First-principles data

r2SCAN+D3(BJ) predicts that the (100) surface of ScAu8Ag2 (space group C2/m, no. 12) (21.4 Å film) has a work function Φ of 4.32 eV.

DFT-HSE06 predicts that Ni substituting for Pt (12-fold site) in CoPt2 (space group P-62m) (1 in 18) has a D(E) averaged from about 0.4 eV below to about 0.4 eV above E_F of 0.330 states/eV per atom, a spin polarization P close to the Fermi level of -21.93 %, a net spin magnetic moment per cell of 26.67 Bohr magnetons and a max. atomic spin moment m_s of 2.531 Bohr magnetons.

DFT-HSE06 gives neutral interstitial Sr in Sr3Au4Al2 (space group C2/m, no. 12) (27-atom cell) a D(E) averaged from about 0.4 eV below to about 0.4 eV above E_F of 0.451 states/eV per atom.

DD-RSH-CAM gives Ag4Cu4Ti2SeS7 (space group Cm, no. 8) (middle pair) a computed maximum bandgap in the neighbourhood of the Fermi energy of 2.916 eV and a computed electronic gap between occupied and empty levels of 2.916 eV.

r2SCAN+D3(BJ) predicts that 1T-SiTe2 has an a-axis lattice constant of 3.780 Å and a cell length c of 6.739 Å.

DFT-PBEsol predicts that Zr3RuZn2 (space group P-3m1) has a Hill shear modulus of 40.52 GPa, a modulus of elasticity (Hill average) of 110.8 GPa, an elastic stiffness coefficient c11 of 208.5 GPa, an elastic stiffness coefficient c12 of 121.8 GPa, an elastic stiffness coefficient c13 of 95.12 GPa and an elastic stiffness coefficient c33 of 217.9 GPa.

DFT-HSE06 gives a neutral Hf vacancy in MgSc2HfN4 (space group P2/m, no. 10) (32-atom cell) a computed maximum bandgap in the neighbourhood of the Fermi energy of 0.825 eV and a computed electronic gap between occupied and empty levels of 0.000 eV.

DFT-HSE06 predicts that a Ga substitutional on In (site 6 of 8) in In2AsSb (space group Cm, no. 8) (1 in 24) (remark: doubtful: the k-mesh, or the interpolation on it, may be too coarse) has a computed electronic gap between occupied and empty levels of 0.086 eV.

DFT-r2SCAN gives a neutral Hf-on-Sc antisite in ScHfN2 (space group R-3m) (28-atom cell) an average outward displacement of the defect's nearest neighbors of -0.016 Å and a largest atomic shift in the host crystal of 0.018 Å.

PBEsol+DMFT gives a neutral Cu vacancy in Co3CuAl2 (space group P4mm, no. 99) (24-atom cell) a maximum dynamically screened moment of a d shell in the paramagnetic state of 0.657 Bohr magnetons and a maximum equal-time d-shell moment of 1.515 Bohr magnetons.

MS0 predicts that SrCaZn2Cl8 (space group I-4) (remark: doubtful) has a reciprocal of the direction-averaged inverse hole effective mass of 1.744 m0.

DFT-HSE06 gives a neutral Ge vacancy (site 1 of 4) in Sn3Ge4SeTe6 (space group Cm, no. 8) (42-atom cell, from the pure elements) (remark: doubtful: it includes the strain energy of another functional's geometry) a formation energy E_f of -0.08 eV.

DFT-HSE06 predicts that the (11-20) surface of Ga3BN2P2 (space group P3m1, no. 156) (8.3 Å film) (remark: doubtful: it includes the strain energy of another functional's geometry) has a surface energy of 0.39 J/m^2.

WC gives LaY5As5P (space group Cm, no. 8) a D(E) averaged from about 0.4 eV below to about 0.4 eV above E_F of 0.134 states/eV per atom.

HSE06+D3(BJ) gives a neutral S vacancy (site 2 of 3) in Ti2Pt2S3Se5 (space group Pm, no. 6) (24-atom cell, from the pure elements) (remark: doubtful: it includes the strain energy of another functional's geometry) a formation energy E_f of 2.60 eV.

HSE03 gives the (10-10) surface of MgRh3In2 (space group P-3m1, no. 164) (7.7 Å film) (remark: doubtful: the k-mesh, or the interpolation on it, may be too coarse) a work function Φ of 4.28 eV.

N12 predicts that Ba2Pd4AuGe3 (space group P-4m2, no. 115) has a D(E) averaged from about 0.4 eV below to about 0.4 eV above E_F of 0.545 states/eV per atom.

HSE06+D3 gives a sheet of ZrSn2S6 (space group P-31m) (3 layers) a computed E_gap of 1.80 eV.

MGGAC gives an Au substitutional on Mg in pyrite-type MgO2 (1 in 16) a net spin magnetic moment per cell of 0.989 Bohr magnetons and a max. atomic spin moment m_s of 0.522 Bohr magnetons.

DFT-r2SCAN predicts that the (010) surface of Pb4SnSe2Te3 (space group Cm, no. 8) (8.9 Å film) has an E_vac − E_CBM of 3.65 eV.

B3LYP gives a Te substitutional on Sc in perovskite YScO3 (1 in 8) a net spin magnetic moment per cell of 1 Bohr magnetons.

DFT-PBEsol predicts that the (010) surface of Ag3Zn3Al2 (space group C2/m, no. 12) (9.1 Å film) has a surface energy of 0.86 J/m^2.

DFT-PBEsol predicts that the (11-20) surface of InAl3BAs5 (space group R3m, no. 160) (3.9 Å film) has a computed smallest valence-to-conduction band gap at the same k-point of 1.587 eV.

DFT-HSE06 gives a neutral In vacancy (site 1 of 2) in ZrIn3 (space group I4/mmm, no. 139) (36-atom cell, In-rich) (remark: doubtful: it includes the strain energy of another functional's geometry) a formation energy E_f of 1.99 eV.

DFT-HSE06 gives SrNi2ZnF8 (space group Cmmm, no. 65) a ΔE_f of -2.81 eV/atom.

DFT-PBEsol gives the (010) surface of Th2Al2C3 (space group Pnnm) (11.5 Å film) a surface energy of 2.17 J/m^2.

DFT-PBEsol predicts that a Sb substitutional on Sn (next to 3 Ge and 1 Si) in SnGe4Si (space group Pm, no. 6) (1 in 4) has a D(E) averaged from about 0.4 eV below to about 0.4 eV above E_F of 0.190 states/eV per atom.

MACE-MPA-0 (machine-learned potential) gives a Hg substitutional on Ga in full-Heusler FeCo2Ga (1 in 8) an energy of substitution of 2.41 eV.

DFT-r2SCAN gives Zn substituting for Pt in LaPtAl (space group Pnma) (1 in 8) an a-axis lattice constant of 7.399 Å, a b lattice parameter of 4.539 Å, a cell length c of 7.821 Å, a mean dopant-site bond length (CN = 9) of 3.005 Å and a volume change per atom of 0.512 %.

DFT-HSE06 gives an As substitutional on Al (3-fold site) in D011 NiAl3 (1 in 24) a D(E) averaged from about 0.4 eV below to about 0.4 eV above E_F of 0.229 states/eV per atom.

HISS+SOC predicts that the (001) surface of CaTcF6 (space group Fm-3m, no. 225) (8.3 Å film) has a work function Φ of 6.70 eV.

DFT-r2SCAN gives the (100) surface of CoPSe (space group P2_1/c, no. 14) (11.1 Å film) an E_vac − E_CBM of 4.63 eV.